At the r²SCAN level, δ-WN (space group P-6m2) shows a shear modulus of elasticity of 175 GPa and a modulus of elasticity in tension of 459 GPa. As measured, WN (phase not stated) has a Young's modulus of 390 GPa (single crystal).